[PBE] Fe5Ni3B4 in Pm: mean separation ⟨d⟩ between nickel and its 15 closest neighbors = 2.486 Å, mean separation ⟨d⟩ between iron and its 15 closest neighbors = 2.487 Å